Simulation summary

1. ordered Ba0.5Sr0.5O (space group R-3m): HSE06 (remark: or more) minimum vertical separation between the two lowest conduction bands near the CBM (HSE06) 3 eV